First-principles data

| Compound | Space group | Functional | Remark | Result |
|---|---|---|---|---|
| GaAl3As3Bi | Pmm2, No. 25 | DFT (PBEsol) | - | lowest zone-center optical phonon frequency (negative if imaginary) 41.96 cm-1; κ_l,avg (300 K) 14.16 W m⁻¹ K⁻¹; κ_l,avg (300 K, no isotope scattering) 14.24 W m⁻¹ K⁻¹ |
| Al3Ni5 | Im-3m, No. 229 | r2SCAN meta-GGA | without LO-TO splitting | top zone-centre optical mode 385 cm-1 |